DFT results

- orthorhombic TaMo₅ (Cmmm), at p = 5 GPa: rVV10 density of states within about 0.2 eV of the Fermi level 0.502 states/eV per atom
- trigonal Cd₃BeS₃Te (P3m1): PET-OMAD-S (machine-learned potential) shear modulus (Hill average) 10.12 GPa, Young's modulus (Hill average) 28.64 GPa, elastic constant C11 59.41 GPa, elastic constant C12 51.34 GPa, elastic constant C13 43.13 GPa, elastic constant C33 123.8 GPa
- tetragonal Rb₂NaInF₆ (I4/m), biaxial ε∥ = +3.6%, (110) plane: r2SCAN (remark: doubtful) energy relative to the unstrained cell 10.89 meV/atom, mean in-plane stress, positive in tension 2.682 GPa
- In4AsPSb2 (I-4), +1% uniaxial strain along [001]: r2SCAN lowest optical phonon at the zone centre (negative if imaginary) 48.51 cm⁻¹
- monoclinic Rb₂Ag₂ThO₄ (C2/m), at the lattice parameters of Rb₂Na₂ThO₄: r²SCAN+D4 calculated smallest direct gap 1.944 eV
- cubic Pt₆In₂N (Fm3̄m): PBEsol density of states within about 0.2 eV of the Fermi level 0.658 states/eV per atom
- orthorhombic BaGa₂Al₄ (Cmmm): HSE06 density of states within about 0.2 eV of the Fermi level 0.316 states/eV per atom
- orthorhombic W₃S₈O (Cmmm), at p = 8 GPa: vdW-DF-cx lowest optical phonon at the zone centre (negative if imaginary) -407.5 cm⁻¹
- Mg2GeSiN4 (I-4): PBEsol (remark: without LO-TO splitting) highest zone-center phonon 808 cm⁻¹
- chalcopyrite MgSiP₂, at p = 1 GPa: r2SCAN change in volume -1.228 %
- rhombohedral Al₂B₃P₄Sb (R3m): HSE06 formation energy -0.18 eV per atom
- rhombohedral Ca₂LaNbO₆ (R3), at p = 8 GPa: r2SCAN static dielectric constant 18.1; vs experiment: Ca2LaNbO6 (P21/c) at ambient pressure: static permittivity 23 (ceramic, at microwave frequency)